First-principles data

Task: estimate the HSE result for Mo2ZrO8 (Pmn2_1).
Answer: smallest HSE06 direct gap between the first and second conduction bands near the band edge (up to 5 eV) 0.15 eV

Task: estimate the r2SCAN+D4 result for TaSeS2 (P2_1/m).
Answer: D_calc 6.97 g/cm^3, energy relative to competing phases 108 meV per atom and DOS at the Fermi level 0.19 per eV per atom

Q: What does r²SCAN give for a (0001)-oriented Ti12Li6Na2B32I surface (R-3m)?
A: The surface formation energy is 0.1 J/m^2.

Task: estimate the r2SCAN, harmonic result for ZnBe3Te4 (P63mc).
Answer: lowest Γ-point optical phonon frequency (r2SCAN, negative if imaginary) 57 1/cm, ω_max(Γ) (r2SCAN, no LO-TO splitting) 483 1/cm, minimum r2SCAN phonon frequency at cell-doubling zone-boundary points (negative if imaginary) 47 1/cm, largest imaginary phonon frequency (r2SCAN, given as negative, 0 if none) 0 1/cm, maximum phonon energy ħω_max (r²SCAN) 491 1/cm and phonon DOS centroid (r2SCAN) 236 1/cm